{"formula": "PtFe2Co3", "sg": "P3m1, no. 156", "xc": "MACE-MPA-0 (machine-learned potential)", "remark": "without LO-TO splitting", "highest-frequency Γ mode without LO–TO splitting [cm-1]": 232}
{"formula": "YPt3Ge", "sg": "P4mm", "xc": "HSE06", "remark": "without LO-TO splitting", "highest-frequency Γ mode without LO–TO splitting [cm-1]": 303}
{"formula": "CuNa2SbS4", "sg": "I-42m, no. 121", "xc": "PET-MAD-S 1.6 (machine-learned potential)", "remark": "without LO-TO splitting", "highest-frequency Γ mode without LO–TO splitting [cm-1]": 353}
{"formula": "CrFe5Ni", "sg": "R3m", "xc": "MEAM (force field)", "remark": "without LO-TO splitting", "highest-frequency Γ mode without LO–TO splitting [cm-1]": 257}
{"formula": "MgHgS2", "sg": "P3m1", "xc": "r2SCAN", "remark": "without LO-TO splitting", "highest-frequency Γ mode without LO–TO splitting [cm-1]": 326}
{"formula": "Ag7Cu", "sg": "Fmmm", "xc": "PET-OMat-S (machine-learned potential)", "remark": "without LO-TO splitting", "highest-frequency Γ mode without LO–TO splitting [cm-1]": 167}
{"formula": "SnSb4Se7", "sg": "P-3m1, no. 164", "xc": "rev-vdW-DF2", "remark": "without LO-TO splitting", "highest-frequency Γ mode without LO–TO splitting [cm-1]": 197}
{"formula": "C3NH5Br", "case": "2D sheet", "xc": "PBEsol", "remark": "without LO-TO splitting", "highest-frequency Γ mode without LO–TO splitting [cm-1]": 3109}
{"formula": "PtPd2In", "sg": "P4/mmm", "xc": "PET-OMat-S (machine-learned potential)", "remark": "without LO-TO splitting", "highest-frequency Γ mode without LO–TO splitting [cm-1]": 185}
{"formula": "Cu6Hf2C", "sg": "Fm-3m, no. 225", "xc": "PET-OMat-S (machine-learned potential)", "remark": "without LO-TO splitting", "highest-frequency Γ mode without LO–TO splitting [cm-1]": 389}
{"formula": "Pb2HfS4", "sg": "Pbam", "xc": "PET-OMAD-S (machine-learned potential)", "remark": "without LO-TO splitting", "highest-frequency Γ mode without LO–TO splitting [cm-1]": 313}
{"formula": "Ba2FeNbO6", "sg": "P4/mmm", "case": "started as P4/mmm", "xc": "MACE-MPA-0 (machine-learned potential)", "remark": "without LO-TO splitting", "highest-frequency Γ mode without LO–TO splitting [cm-1]": 637}
{"formula": "NbCu", "sg": "Pm-3m, no. 221", "xc": "PBEsol", "remark": "without LO-TO splitting", "highest-frequency Γ mode without LO–TO splitting [cm-1]": 162}
{"formula": "Al2Cr3ZrC2", "sg": "P3m1, no. 156", "xc": "HSE06", "remark": "without LO-TO splitting", "highest-frequency Γ mode without LO–TO splitting [cm-1]": 702}
{"formula": "C4H10N2S4", "sg": "P21/c", "case": "at 6 GPa", "xc": "r²SCAN+D3(BJ)", "remark": "without LO-TO splitting", "highest-frequency Γ mode without LO–TO splitting [cm-1]": 3413}
{"formula": "In4TeSe2S", "sg": "P3m1, no. 156", "xc": "SevenNet-l3i5+D3(BJ) (machine-learned potential)", "remark": "without LO-TO splitting", "highest-frequency Γ mode without LO–TO splitting [cm-1]": 244}